Calculated properties

VNbO4 in Pbcn was studied in r2SCAN, where its a equals 4.574 Å, its cell length b equals 11.63 Å and its lattice constant c equals 4.833 Å.